According to r²SCAN, NbZrN2 (Amm2) has a density ρ of 7.794 g/cm³ and a ⟨dNN⟩ of 2.231 Å.

At the GGA-PBE level, Ge2SiC (R3m) (at 8 GPa) shows a density ρ of 5.251 g/cm³, a ⟨dNN⟩ of 2.055 Å, a smallest first-neighbour distance of germanium of 2.087 Å, a longest Ge–neighbour distance in the first coordination sphere of 2.947 Å and a volumetric strain of -9.893 %.

At the GGA-PBE level, Al2GaN2As (Imm2) shows a density ρ of 4.453 g/cm³, a ⟨dNN⟩ of 2.024 Å, an a-axis lattice constant of 3.290 Å, a length of lattice vector b of 10.59 Å, a length of lattice vector c of 4.853 Å and a N-site bond length averaged over the 4 nearest neighbours of 1.963 Å.

At the r²SCAN+rVV10 level, Cd4SSeTe2 (Pm) shows a density ρ of 6.849 g/cm³, a ⟨dNN⟩ of 2.797 Å, an a-axis lattice constant of 5.890 Å, a length of lattice vector b of 4.062 Å, a length of lattice vector c of 8.268 Å and a β (conventional cell) of 90.03 deg.

At the GGA-PBE level, CSi2 (C2/m) shows a density ρ of 2.803 g/cm³, a ⟨dNN⟩ of 1.821 Å, an a-axis lattice constant of 11.30 Å, a length of lattice vector b of 3.239 Å, a length of lattice vector c of 4.898 Å and a β (conventional cell) of 115.7 deg.

At the GGA-PBEsol level, LaRhPb3 (I4mm) shows a density ρ of 10.66 g/cm³, a ⟨dNN⟩ of 2.793 Å, an a-axis lattice constant of 4.914 Å, a length of lattice vector c of 11.14 Å and a Pb-site bond distance averaged over the first neighbor shell of 2.875 Å.

According to GGA-PBE, InBiS2Te (Imm2) (at 4 GPa) has a density ρ of 6.225 g/cm³, a ⟨dNN⟩ of 2.625 Å, a smallest first-neighbour distance of sulfur of 2.513 Å, a longest S–neighbour distance in the first coordination sphere of 2.620 Å and a volumetric strain of -29.92 %.

At the GGA-PBE level, AlBP2 (Cm) shows a density ρ of 2.353 g/cm³, a ⟨dNN⟩ of 2.015 Å, an a-axis lattice constant of 14.24 Å, a length of lattice vector b of 3.328 Å, a length of lattice vector c of 6.160 Å and a β (conventional cell) of 105.4 deg.